Simulation summary

| formula | system | theory | remark | result |
|---|---|---|---|---|
| 2H-AlN | Ti_{Al}-Sc_{Al} associate, charge 0, spin 1/2, about Cs symmetry, nucleus: Ti with 4 N at 1.96 to 2.04 Å, part of the defect and with the most spin | r²SCAN on HSE06 geometries | transition-metal guests' couplings missed their lab check; much of the isotropic part may be the PAW potential's error; the orbital term is left out, and may be large; in a test radical the isotropic part was over 25% off the all-electron value | ⁴⁷Ti isotropic hyperfine coupling constant 19.7 MHz |
| rutile TiO2 | Tc_{Ti} center, charge +1, spin 1, about C2 symmetry, nucleus: Ti with 6 O at 1.91 to 2.07 Å, 3.63 Å from the atom with the most spin, mean of 2 alike | HSE06 | hardly checked against measurements for such a metal | ⁴⁷Ti isotropic hyperfine coupling constant -1.68 MHz; dipolar hyperfine constant T for ⁴⁷Ti (A∥ = a_iso + 2T) -0.28 MHz |